Task: estimate the HSE06 result for hexagonal ordered AlSb₀.₅As₀.₅ in P6̄m2, no. 187 ((1+1) SL).
Answer: density of states within about 0.4 eV of the Fermi level 0.288 states/eV per atom

Task: estimate the PBEsol result for rhombohedral Fe₃TiHfAs₂ in R3m, no. 160 ((1+1) SL).
Answer: volume 13.3 Å³/atom

Task: estimate the PET-OMat-S (machine-learned potential) result for rock-salt YN in Fm-3m.
Answer: bulk modulus 154 GPa

Task: estimate the PBEsol result for Ba4CuAuAs2 in P4/mmm (1 + 1 superlattice) (remark: doubtful: the gap is so narrow that the bands may be inverted).
Answer: electron effective mass 0.12 m_e

Task: estimate the r2SCAN result for PtSnO in Pca21.
Answer: electron effective mass 0.27 m_e

Q: What does PBEsol give for tetragonal RuCo₃Y₂Ge₄ in P4̄m2, no. 115?
A: The computed band gap is 0.00 eV.

Task: estimate the PET-OMAD-S (machine-learned potential) result for orthorhombic Ag₂PdSe in Cmcm, no. 63.
Answer: volume 17.6 Å³/atom

Q: What does OFR2 give for tetragonal PdHf₄ in I4/mmm, no. 139?
A: The density of states within about 0.4 eV of the Fermi level is 1.003 states/eV per atom.

Task: estimate the PBEsol result for HfMn2As2 in I4/mmm.
Answer: volume 14.6 Å³/atom

Q: What does LAK give for VNiGe in P-6m2?
A: The density of states within about 0.4 eV of the Fermi level is 0.970 states/eV per atom.

Q: What does LDA give for cubic V₄TaZr in F4̄3m, no. 216 ((1+1) SL)?
A: The volume is 14.8 Å³/atom.

Q: What does HSE06 give for gamma′-Co₃Ta (remark: doubtful: it includes the strain energy of another functional's geometry)?
A: The formation energy is 0.21 eV/atom.